Calculated properties

GGA-PBEsol gives potassium zinc oxide (K6Zn3O) [No. 12] (cell parameters taken from K6Hg3O) a density of states within about 0.2 eV of the Fermi level of 0.439 states/eV per atom.
r²SCAN predicts that Hf2Sn intermetallic [No. 65] (+1% equibiaxial strain in (100)) has a density of states within about 0.2 eV of the Fermi level of 0.630 states/eV per atom, an energy relative to the unstrained cell of 1.788 meV/atom and a mean in-plane stress, positive in tension of 1.327 GPa.